gas-phase dissociation SiH3(OPh)⁺ → SiH2(OPh)⁺ + H
functional: ωB97M-V//ωB97X-D3(BJ)
remark: not checked against measurements
dissociation energy at 0 K: 2.68 eV